Calculated properties

With optB86b-vdW, we obtain for orthorhombic LaNiGe$_2$ [Cmcm, no. 63] (remark: doubtful: it includes the strain energy of another functional's geometry) a formation energy of -0.82 eV per atom.